compound, system, method, remark, Mo 3d5/2 core-level binding energy relative to E_F (calibrated against one experimental peak) [eV], molybdenum 3d5/2 core-electron binding energy shift (ΔCEBE) from the same level in the substrate [eV]
"Mo(110), with half a layer of O in threefold hollows (2×1)", "surface Mo atom (bonded to O and 10 Mo, and to C and Zn of the adsorbate; 1.0 Å below the adsorbate-free surface's top heavy atom) beside intact adsorbed ZnEt2, coverage 0.89 per nm²", PBEsol ΔSCF on r2SCAN+rVV10 geometries, "its lab check passed, but had no case like this; at best metastable, as a reacted form is lower", 228.14, 0.24